First-principles data

According to ωB97X-D3(BJ), the activated complex through which GeH(CH₂CH₃)₃ and Zn(C₂H₅)₂ exchange ligands in the gas phase to form Ge(CH₂CH₃)₄ and ZnH(C₂H₅) (along the singlet reaction coordinate) has a Zn···H separation in the nascent bond of 1.65 Å and a Mayer's bond order for the nascent zinc-hydrogen bond of 0.66.